{"formula": "monoclinic GaAlSeS2", "sg": "Cm", "xc": "GGA-PBEsol", "mixing energy relative to GaAlS3 and GaAlSe3 in the Cm structure [meV/atom]": -1.273}
{"formula": "monoclinic Ga2Al2Se3S3", "sg": "Cm", "xc": "r²SCAN", "remark": "doubtful: it includes the strain energy of another functional's geometry", "mixing energy relative to GaAlS3 and GaAlSe3 in the Cm structure [meV/atom]": 10.29}